{"formula": "bare ruthenium(0001)", "case": "reaction C4H9S* + NH3 → BuSH + NH2* at a full inhibitor layer of butanethiol (bound by BuSH → C4H9S* + ½ H2; 5.7 per nm²), at a gas pressure of 10 Pa, in a 1.57 nm² simulation cell", "xc": "transition-state theory on rev-vdW-DF2//r2SCAN+rVV10", "remark": "r2SCAN+rVV10 missed its lab check on layers' densities and losses; a higher saddle may lie on the way", "log kb (base 10, backward reaction, s⁻¹) at 250 °C": 10.5, "log10 γ (γ = reaction probability per collision) at 250 °C": -16.1}
{"formula": "amorphous SiO2 surface bearing 4.1 OH groups per nm²", "case": "reaction O-H* + HfCp(NMe2)3 → O-Hf(C5H5)(NMe2)2* + HNMe2 (HfCp(NMe2)3 = (cyclopentadienyl)tris(dimethylamido)hafnium) at a full inhibitor layer of butyl(dimethylamino)dimethylsilane (bound by SiMe2(nBu)(NMe2) + H* → SiC6H15* + C2H7N; 2.1 per nm²), at a gas pressure of 10 Pa, in a 1.45 nm² simulation cell", "xc": "transition-state theory on ωB97M-V//r2SCAN+rVV10", "remark": "not checked against measurements; a spectator ligand has slipped on or left its metal; an unconfirmed saddle; one patch of a glass that a learned potential made; the slab has a lower form; with estimated vibrations", "log kb (base 10, backward reaction, s⁻¹) at 250 °C": 10.7}
{"formula": "bare tungsten(110)", "case": "reaction AlMe3 → C3H8Al* + H* (by C-H scission; AlMe3 = trimethylaluminium) at a full inhibitor layer of butanethiol (bound by BuSH → C4H9* + S* + ½ H2; 2.7 per nm²), at a gas pressure of 10 Pa, in a 1.48 nm² simulation cell", "xc": "transition-state theory on rev-vdW-DF2//r2SCAN+rVV10", "remark": "not checked against measurements; its electronic state is in doubt; the inhibitors move aside, over an unknown barrier; with estimated vibrations", "log kb (base 10, backward reaction, s⁻¹) at 250 °C": -2.8}
{"formula": "amorphous Al2O3 surface bearing 7.2 OH groups per nm²", "case": "reaction MoCl5 → MoCl4* + Cl* at a full inhibitor layer of benzotriazole (bound by benzotriazole + OH* → C6H4N3* + H2O; 3.6 per nm²), less one molecule per cell,, at a gas pressure of 10 Pa, in a 1.11 nm² simulation cell", "xc": "transition-state theory on optB88-vdW//r2SCAN+rVV10", "remark": "not checked against measurements; a product has no bond to the surface, and might desorb; an unconfirmed saddle; one patch of a glass that a learned potential made; other bonds change too; the slab has a lower form; with estimated vibrations", "log kb (base 10, backward reaction, s⁻¹) at 400 °C": 1.6}
{"formula": "non-crystalline Si3N4 with 4.3 surface NH2 and 4.3 surface NH per square nanometer", "case": "reaction RuO4 → RuO4* (in which the surface's Si-N bond parts), at a gas pressure of 10 Pa, in a 1.16 nm² simulation cell", "xc": "transition-state theory on rev-vdW-DF2//r2SCAN+rVV10", "remark": "this method missed its lab check on sticking probabilities; an unconfirmed saddle; its edge-sharing tetrahedra may be unusually reactive; its electronic state is in doubt; one patch of a glass that a learned potential made; the slab has a lower form; with estimated vibrations", "log kb (base 10, backward reaction, s⁻¹) at 250 °C": 0.3}
{"formula": "TiN (100), bare", "case": "reaction Ru(C6H6)(chd) → Ru(chd)* + C6H6* (Ru(C6H6)(chd) = (benzene)(1,3-cyclohexadiene)ruthenium) at a full inhibitor layer of acetylacetone (enol) (bound by Hacac → C5H7O2* + ½ H2; 3.4 per nm²), less one molecule per cell,, at a gas pressure of 10 Pa, in a 1.78 nm² simulation cell", "xc": "transition-state theory on rev-vdW-DF2//r2SCAN+rVV10", "remark": "not checked against measurements; from a constrained structure, not a true saddle; with estimated vibrations", "log kb (base 10, backward reaction, s⁻¹) at 250 °C": 6.2}
{"formula": "amorphous HfO2 surface bearing 6.7 OH groups per nm²", "case": "reaction [C5H7O2]* + Hf(NMe2)4 → NMe2* + [C5H7O2]Hf(NMe2)3* (Hf(NMe2)4 = tetrakis(dimethylamido)hafnium) at a full inhibitor layer of acetylacetone (enol) (bound by Hacac + OH* → C5H7O2* + H2O; 3.3 per nm²), at a gas pressure of 10 Pa, in a 1.19 nm² simulation cell", "xc": "transition-state theory on rev-vdW-DF2//r2SCAN+rVV10", "remark": "not checked against measurements; a product has no bond to the surface, and might desorb; from a constrained structure, not a true saddle; one patch of a glass that a learned potential made; with estimated vibrations", "log kb (base 10, backward reaction, s⁻¹) at 250 °C": -5.2}
{"formula": "bare molybdenum(110)", "case": "reaction [C4H9S]* + TaCl5 → Cl* + [C4H9S]TaCl4* at a full inhibitor layer of butanethiol (bound by BuSH → C4H9S* + ½ H2; 5.9 per nm²), less one molecule per cell,, at a gas pressure of 10 Pa, in a 1.54 nm² simulation cell", "xc": "transition-state theory on rev-vdW-DF2//r2SCAN+rVV10", "remark": "not checked against measurements; from a constrained structure, not a true saddle; other bonds change too; the top may be a constrained point on the way into the layer; with estimated vibrations", "log kb (base 10, backward reaction, s⁻¹) at 400 °C": -5.6}